Computed values

formula, symmetry, system, method, remark, result
Ruddlesden–Popper Sr3Ti2O7, I4/mmm, "(001) surface, ending in O over Sr, from the bulk band edges", r²SCAN, -, conduction band minimum below the vacuum level 1.61 eV
Cr0.25Zr0.75N, Fm-3m, random alloy, r²SCAN, -, ΔE_mix 82.4 meV/atom; Ω (regular solution model) 0.879 eV per shared site; density 6.92 g/cm^3; (V − V_Vegard)/V_Vegard 2.3 %
B2CaO6Si, "R-3, #148", "point defect Be_B, at the allowed chemical potentials that minimize its formation energy", r2SCAN with HSE06 band edges, further charges may be stable, ΔE_f(q = +2) with the Fermi energy at the VBM 0.98 eV; ΔE_f(q = +1) with the Fermi energy at the VBM 1.61 eV; ΔE_f(q = 0) with the Fermi energy at the VBM 2.06 eV; ΔE_f(q = -1) with the Fermi energy at the VBM 4.29 eV
Cu2CoSn3S8, R-3m, "(01-12) surface, ending in half a plane of Cu over CoSnS4", r²SCAN, -, WF 5.32 eV
AgSrTe3Y(001) surface, "Cmcm, #63", "terminated by a half layer of SrAgTe, with Te beneath, from the bulk band edges", HSE06, -, VBM depth below vacuum 5.07 eV
AgCuGaInTe4(001) surface, "I-4, #82", "terminated by a half layer of Te, with CuIn beneath, from the bulk band edges", r2SCAN+rVV10, -, VBM depth below vacuum 4.54 eV
LiInNb3Cl9, P-1, "(001) surface, ending in In over Cl", r²SCAN, -, surface energy σ 0.21 J/m^2
BaAs2, Pc, "(011) surface, ending in As over As, from the bulk band edges", r2SCAN+rVV10, -, VBM depth below vacuum 3.65 eV
chalcopyrite cadmium tin arsenide(101) surface, -, "Cd-terminated, with As and Sn beneath", r2SCAN+rVV10, -, WF 4.90 eV
CMoTa, "P4/nmm, #129", -, r²SCAN, -, E_f -0.47 eV atom⁻¹
wurtzite zinc oxide, -, "Zr_i migration, net charge +4", RPA+ on HSE06's orbitals, In r2SCAN another form that isn't compact lies up to 0.4 eV below the one that the barrier counts from; this method missed its lab check, migration energy within the (0 0 1) plane 1.47 eV
Ni4Sc5Zr(100) surface, "P4/mmm, #123", "terminated by Ni (out of ZrNi4), with 5 Sc beneath", r²SCAN, -, WF 3.73 eV